DFT results

According to r2SCAN with spin–orbit coupling, GeN4SrY2 in Cmcm has an intrinsic thermopower at 900 K with a scattering rate proportional to the density of states of -810 μV/K. At the r²SCAN level, AlB2O6Sc in R-3 shows a Frohlich constant for electrons of 5.10, a polaron binding energy for electrons of 481 meV, a hole Fröhlich coupling constant of 3.65, a polaronic binding energy of a hole of 338 meV, a hole effective mass including the polaron correction of 4.9 m₀ and a mean polar LO phonon energy of 88 meV.